Calculated properties

We ran ωB97M(2)//PBE0-D3(BJ) on the gas-phase reaction GaEtCl2 → GaCl2 + Et (remark: not checked against measurements) and found that its bond dissociation enthalpy at 298 K is 303.9 kJ/mol.